Simulation summary

crystal	space group	case	method	remark	E_vac − E_VBM [eV]
KAuO2	Pmmm	(011) facet, terminated by O over KAu, from the bulk band edges	DFT-HSE06	-	6.03
xenotime-type ScAsO4	-	(100) facet, terminated by O over ScAsO2, from the bulk band edges	DFT-HSE06	-	9.26
Ruddlesden–Popper Sr2FeO3F	-	(001) facet, terminated by F over Sr, from the bulk band edges	r²SCAN+U	-	3.94
Cu3PSe4	Pmn21	(010) surface, ending in Cu2Se2 over PSe, from the bulk band edges	DFT-HSE06	-	5.28
SrC2-II	-	(111) facet, terminated by C over Sr, from the bulk band edges	DFT-r2SCAN	-	5.49
La(H2PO2)3·H2O	P-1	(010) surface, ending in half a plane of H over O, from the bulk band edges	r²SCAN+rVV10	-	7.83
Sr3Al2As4	C2/c	(101) facet, terminated by Al over As, from the bulk band edges	r²SCAN+rVV10	-	3.83
KZnBe3F9	P-6c2	(11-20) facet, terminated by F over half a layer of Be2F4, F, Be and 4 F, from the bulk band edges	DFT-r2SCAN	-	10.39
Cu4CdZnSn2S8	P-42m	(001) surface, ending in half a plane of Cu over 2 S and ZnSn, from the bulk band edges	DFT-r2SCAN	-	4.92
FeV2Se4	Cm	(20-1) facet, terminated by Se over Se and Fe, from the bulk band edges	DFT-HSE06	-	5.90
ErZnAsO	P4/nmm	(101) facet, terminated by Er over ZnO, from the bulk band edges	DFT-r2SCAN	4f levels left out	3.22
CsFe3(SeO3)2F6	P-3m1	(0001) facet, terminated by half a layer of Cs over 3 O, from the bulk band edges	r²SCAN+U	-	5.77
La2W2O9	P-1	(010) surface, ending in W over 2 O, from the bulk band edges	DFT-HSE06	-	8.31
Sm2Ta2O7Cl2	C2/m	(010) facet, terminated by Sm2Ta2O7Cl2 over Sm2Ta2O7Cl2, from the bulk band edges	DFT-HSE06	4f levels left out	7.39
MnPO4·H2O	C2/c	(010) surface, ending in 2 O over 2 H and P, from the bulk band edges	r²SCAN+U	-	8.06
GdY15O24	C2	(21-1) facet, terminated by 3 O over 3 O, 3 O, 3 O and GdY5, from the bulk band edges	DFT-r2SCAN	-	6.06
AgGaSeS	Cc	(110) facet, terminated by Ag over Se, from the bulk band edges	DFT-r2SCAN	-	5.67
Cu4Mo5O17	P-1	(1-10) surface, ending in O over Cu, O and 2 O, from the bulk band edges	DFT-r2SCAN	-	6.05
C6H12CaMnO12	C2/c	(11-1) facet, terminated by H (out of CaCH2O) over O, HO (out of H2O), H (out of H2O), CaCHO (out of CaCH2O) and HO, from the bulk band edges	DFT-HSE06	-	6.59
PbTi3O7	P21/m	(100) facet, terminated by half a layer of Pb over O, from the bulk band edges	DFT-r2SCAN	-	5.56
Zr2Pd2GaBi	I-42d	(101) facet, terminated by Pd over ZrBi, Pd and ZrGa, from the bulk band edges	DFT-r2SCAN	-	4.19
BeZnGe2As4	I-4	(001) facet, terminated by half a layer of As over BeGe, from the bulk band edges	DFT-HSE06	-	5.46
KEr(SO4)2	P21/c	(021) surface, ending in K (out of KS) over O, O, K, O, S (out of KS) and S, from the bulk band edges	DFT-r2SCAN	4f levels left out	7.25
ordered AgAlTe0.5S1.5	C2	(110) facet, terminated by Te over Al, from the bulk band edges	DFT-HSE06	-	6.43